Simulation summary

## TiWN2 (P-6m2), P-6m2 order with 25% unlike pairs
PBEsol results
average volume per atom: 9.8 Å³/atom

## ordered Hf0.5Zr0.5TaTe4 (P2/m), +2.4% uniaxial strain along [010], other dimensions held
PBE+D3(BJ) results
density of electronic states g(E) within roughly 0.4 eV on either side of the Fermi level: 0.479 states/eV per atom
energy relative to the unstrained structure: 4.369 meV/atom
uniaxial normal stress (compression negative): 2.020 GPa

## Ag2LiScCl6 (Fm-3m), at 6 GPa
PBEsol results
harmonic average of the effective mass of holes over crystal directions: 1.157 mₑ

## Al3B5C (Amm2), +3% biaxial strain in the (001) plane
optB86b-vdW results
density of electronic states g(E) within roughly 0.2 eV on either side of the Fermi level: 0.183 states/eV per atom

## ordered Zr0.5Ti0.5Se2 (P-4m2)
PBEsol results
crystallographic density Dx: 5.727 g/cm^3
⟨dNN⟩: 2.615 Å
lattice parameter a: 4.501 Å
c-axis lattice parameter: 6.510 Å
⟨d⟩ from the Se site to its 2 NNs: 2.615 Å

## Mn2PCl (P4mm), on the lattice of Mn2AsCl
vdW-DF-cx results
remark: doubtful: it relaxed to a cell whose proportions differ from the given one's by over 8%
highest spin moment of any atom: 3.740 Bohr magnetons

## VNiSi (F-43m)
WC results
net magnetization: 0.29 μ_B/atom

## Bi2Ti2O7 (Fd-3m)
PBE0 results
computed direct band gap: 4.611 eV
measured: band gap = 2.9 eV (powder)

## TiTaSiGe (Pmmm)
PBE results
average volume per atom: 16.0 Å³/atom

## CdInAlO4 (R3m)
PBEsol results
harmonic average of the effective mass of holes over crystal directions: 2.585 mₑ

## ordered In0.5Al0.5Sn2N (P-6m2)
vdW-DF2 results
remark: doubtful
DOS at the Fermi level: 0.353 states/eV per atom

## ordered Nb0.4Ta0.6 (I4/mmm)
PBEsol results
computed bandgap energy: 0.00 eV

## ordered Ga0.5Al0.5P0.5Sb0.5 (R3m)
PBE results
remark: doubtful: the gap is so narrow that the bands may be inverted
harmonic average of the effective mass of holes over crystal directions: 0.132 mₑ

## PdPtS2 (Pmmm), Pmmm order with 33% unlike pairs
PBEsol results
remark: doubtful: it includes the strain energy of another functional's geometry
energy relative to the Pmm2 ordering: 0.536 meV/atom

## Cs2LiInCl6 (P4/mmm), +1.6% biaxial strain in the (001) plane
r²SCAN results
CBM effective mass: 0.65 mₑ

## NbReSe2Te2 (P-6m2), at 3 GPa
LDA results
density of electronic states g(E) within roughly 0.2 eV on either side of the Fermi level: 0.917 states/eV per atom